Computed values

When the (112) surface of Mg5Ga3 in I4/mcm is calculated with r²SCAN, the surface formation energy is 0.7 J m⁻².

When the (3 0 1) surface of rutile (TiO$_2$) is calculated with r²SCAN, the surface formation energy is 1.1 J m⁻². Experiment gives TiO2 (rutile, P42/mnm) a mean surface energy of 2.2 J/m² (calorimetry).

We ran r²SCAN on the (2$\bar{1}$$\bar{1}$2) surface of YTiTaO$_6$ in P312 and found that its surface formation energy is 1.1 J m⁻².

When the (1 0 0) surface of MgInAlSnSb$_4$ in I$\bar{4}$ is calculated with r²SCAN, the surface formation energy is 0.7 J m⁻².